DFT results

According to HSE06 on r²SCAN geometries, the recoil ejection of Br from the surface of initially bare monoclinic HfO2(-111), then modified (O replaced by 2 Br: 3.1 per nm²) (kick along the outward normal to the Br atom, which has 1 Br-Hf bond to the surface and is outermost, 1.31 nm² cell at 0 K) (remark: not checked against measurements) has a rigid dissociation energy for loss of neutral Br (no atoms relaxed) of 4.82 eV. At the rev-vdW-DF2 level, the dissociation of adsorbed SiH(CH3)3 into adsorbed Si(CH3)3 and H on Mo(110) (remark: not checked against measurements) shows a reaction energy E_rxn, non-interacting separate adsorbates of -1.48 eV. According to RPBE-D3//r²SCAN+rVV10, SiH(NMe2)3 adsorbed on Si(100)-(2×1), with one NH2 and one H on each dimer, and every NH2 on the same side of the row (coverage 0.85 per nm², intact) (remark: not checked against measurements) has a binding energy to the surface (negative if bound) of -0.61 eV. According to r²SCAN+rVV10, the reaction GeH4(g) + Cl* → H* + GeH3Cl(g) (exchange with a surface group; the two bonds swap partners) at a surface Ge atom on Cl-terminated Ge(001)-(2×1) (2.56 nm² cell) (remark: not checked against measurements) has an E_a (relative to the adsorbed state) of 1.24 eV, a saddle-point energy relative to the separated reactants of 1.12 eV, an activation energy of the reverse reaction starting from the adsorbed products of 1.32 eV and an E_a,overall incl. desorption (largest energy increase from any state to a later one) of 1.24 eV.